{"formula": "Sc4SeS3Cl4", "sg": "Fmm2, no. 42", "xc": "rVV10", "E_f [eV atom⁻¹]": -2.15}
{"formula": "AlBiO4", "sg": "Cmmm", "xc": "HSE06", "remark": "doubtful: it includes the strain energy of another functional's geometry", "E_f [eV atom⁻¹]": -1.69}
{"formula": "RuNi", "sg": "P-3m1", "xc": "r2SCAN", "E_f [eV atom⁻¹]": 0.14}
{"formula": "ordered Sn0.5Si0.5O2", "sg": "P2221, no. 17", "xc": "MS2", "remark": "doubtful: it includes the strain energy of another functional's geometry", "E_f [eV atom⁻¹]": -1.99}
{"formula": "ordered In0.25Ga0.25Al0.5N", "sg": "Pmm2, no. 25", "xc": "r2SCAN", "E_f [eV atom⁻¹]": -0.95}
{"formula": "Cu2InAlSe4", "sg": "I-42m", "xc": "HSE06", "E_f [eV atom⁻¹]": -0.70}
{"formula": "YAgSe2", "sg": "P3m1", "xc": "r2SCAN", "E_f [eV atom⁻¹]": -1.43}
{"formula": "ilmenite-type ZnGeO3", "sg": "R-3, no. 148", "xc": "LAK", "E_f [eV atom⁻¹]": -1.85}
{"formula": "Sc-Zn-Al compound ScZn2Al", "sg": "P4/mmm, no. 123", "xc": "LDA", "E_f [eV atom⁻¹]": -0.38}
{"formula": "AlPt2Ga", "sg": "I4/mmm", "xc": "mBEEF", "E_f [eV atom⁻¹]": -0.84}
{"formula": "MgSc2Ru", "sg": "P4/mmm", "xc": "HSE06", "E_f [eV atom⁻¹]": -0.54}
{"formula": "Zr-Pd-Ag compound ZrPdAg", "sg": "P4/nmm, no. 129", "xc": "LDA", "E_f [eV atom⁻¹]": -0.39}